At the ωB97M-V//ωB97X-D3(BJ) level, gaseous InCl(AsH3) (name: (arsine)chloroindium) shows an In 5s component of the MO emptied upon vertical ionization of 45 %, a Cl 3p component of the MO emptied upon vertical ionization of 27 %, an In 5p component of the MO emptied upon vertical ionization of 11 %, an As 4p component of the MO emptied upon vertical ionization of 9 % and an rms radius of the hole orbital for vertical ionization of 2.3 Å.
At the ωB97M-V//ωB97X-D3(BJ) level, gaseous InCl(PH3) (name: chloro(phosphine)indium) shows an In 5s component of the MO emptied upon vertical ionization of 46 %, a Cl 3p component of the MO emptied upon vertical ionization of 28 %, an In 5p component of the MO emptied upon vertical ionization of 11 %, a P 3p component of the MO emptied upon vertical ionization of 8 % and an rms radius of the hole orbital for vertical ionization of 2.2 Å.
At the ωB97M-V//ωB97X-D3(BJ) level, gaseous In(CF3) (name: (trifluoromethyl)indium) shows an In 5s component of the MO emptied upon vertical ionization of 26 %, an In 5p component of the MO emptied upon vertical ionization of 23 %, a F 2p component of the MO emptied upon vertical ionization of 18 %, a C 2p component of the MO emptied upon vertical ionization of 17 %, a C 2s component of the MO emptied upon vertical ionization of 11 % and a share of the vertical-ionization hole orbital not accounted for by the isolated atoms' occupied shells of 6 %.
At the ωB97M-V//ωB97X-D3(BJ) level, gaseous In(OAc) (name: (acetato)indium) shows an In 5s component of the MO emptied upon vertical ionization of 46 %, an O 2p component of the MO emptied upon vertical ionization of 33 %, an In 5p component of the MO emptied upon vertical ionization of 12 %, a C 2p component of the MO emptied upon vertical ionization of 5 % and an rms radius of the hole orbital for vertical ionization of 2.1 Å.
According to ωB97M-V//ωB97X-D3(BJ), gaseous InCl(NEt2) (name: chloro(diethylamido)indium) has an In 5s component of the MO emptied upon vertical ionization of 45 %, a Cl 3p component of the MO emptied upon vertical ionization of 25 %, an In 5p component of the MO emptied upon vertical ionization of 14 %, a N 2p component of the MO emptied upon vertical ionization of 8 % and an rms radius of the hole orbital for vertical ionization of 2.2 Å.
At the ωB97M-V//ωB97X-D3(BJ) level, gaseous InCl(NH2) (name: amidochloroindium) shows an In 5s component of the MO emptied upon vertical ionization of 40 %, an In 5p component of the MO emptied upon vertical ionization of 20 %, a N 2p component of the MO emptied upon vertical ionization of 16 %, a Cl 3p component of the MO emptied upon vertical ionization of 15 %, a share of the vertical-ionization hole orbital not accounted for by the isolated atoms' occupied shells of 6 % and an rms radius of the hole orbital for vertical ionization of 2.0 Å.
At the ωB97M-V//ωB97X-D3(BJ) level, gaseous InMe(OEt) (name: ethoxo(methyl)indium) shows an In 5s component of the MO emptied upon vertical ionization of 32 %, an In 5p component of the MO emptied upon vertical ionization of 26 %, a C 2p component of the MO emptied upon vertical ionization of 18 %, an O 2p component of the MO emptied upon vertical ionization of 12 %, a share of the vertical-ionization hole orbital not accounted for by the isolated atoms' occupied shells of 7 % and an rms radius of the hole orbital for vertical ionization of 2.0 Å.